Simulation summary

According to DFT (PBEsol), Cr2Rh2C in R-3m has a formation enthalpy of -0.2 eV atom⁻¹.
According to r2SCAN meta-GGA, Ta3VW2 in #123 has a formation enthalpy of -0.1 eV atom⁻¹.
According to DFT (PBEsol), Ag3CuPt8 in #115 has a formation enthalpy of 0.1 eV atom⁻¹.
According to HSE06 hybrid DFT, BrCoS in #12 (remark: doubtful: it includes the strain energy of another functional's geometry) has a formation enthalpy of -0.5 eV atom⁻¹.
At the r2SCAN-L level, BeCd3Se3Te in #160 shows a formation enthalpy of -0.6 eV atom⁻¹.
According to PET-MAD-S 1.6 (machine-learned potential), AlCa2CuZn2 in #63 has a formation enthalpy of -0.3 eV atom⁻¹.
According to SevenNet-0 (machine-learned potential), Al2Au8Zn in #2 has a formation enthalpy of -0.3 eV atom⁻¹.
According to optPBE-vdW, Al2FeMn in #225 has a formation enthalpy of -0.3 eV atom⁻¹.
At the r2SCAN meta-GGA level, NiRh5 in #123 shows a formation enthalpy of 0.0 eV atom⁻¹.
At the r2SCAN meta-GGA level, TmH3 (thulium(III) hydride) in #194 (remark: doubtful: it includes the strain energy of another functional's geometry) shows a formation enthalpy of -0.6 eV atom⁻¹.
At the PET-OMAD-S (machine-learned potential) level, Ba4In2Se3Te5 in #1 shows a formation enthalpy of -1.2 eV atom⁻¹.
At the PET-OMAD-S (machine-learned potential) level, B5CMo4Sc4 in #1 shows a formation enthalpy of -0.3 eV atom⁻¹.
At the optB88-vdW level, HfIrRhSn in #119 (remark: doubtful: it includes the strain energy of another functional's geometry) shows a formation enthalpy of -0.6 eV atom⁻¹.
At the PET-OMat-S (machine-learned potential) level, N2NbTa in #189 shows a formation enthalpy of -1.2 eV atom⁻¹.
At the DFT-LDA level, KRhSe2 in #164 (remark: doubtful: it includes the strain energy of another functional's geometry) shows a formation enthalpy of -0.8 eV atom⁻¹.
According to HSE06 hybrid DFT, BiCuSe3Sn in #11 has a formation enthalpy of -0.3 eV atom⁻¹.
At the r2SCAN-L level, CdHg6S6Se in #44 (remark: doubtful: it includes the strain energy of another functional's geometry) shows a formation enthalpy of -0.2 eV atom⁻¹.
According to DFT-LDA, GeS5Sc5 in #12 (remark: doubtful: it includes the strain energy of another functional's geometry) has a formation enthalpy of -1.9 eV atom⁻¹.
According to PET-OMAD-S (machine-learned potential), Cd2GeAs4 in Pnma has a formation enthalpy of 0.0 eV atom⁻¹.
At the SevenNet-0 (machine-learned potential) level, AgAuPdSn in #156 shows a formation enthalpy of -0.1 eV atom⁻¹.
According to rVV10, a 2D sheet of ClHOTh in #166 (1-layer) has a formation enthalpy of -2.5 eV atom⁻¹.
At the HSE06 hybrid DFT level, Au5In in #10 (remark: doubtful: it includes the strain energy of another functional's geometry) shows a formation enthalpy of -0.1 eV atom⁻¹.
According to PET-OMAD-S (machine-learned potential), AgAu2Ga2Sc in #164 has a formation enthalpy of -0.5 eV atom⁻¹.
According to HSE06 hybrid DFT, Ta2Nb3Fe in Cm has a formation enthalpy of 0.1 eV atom⁻¹.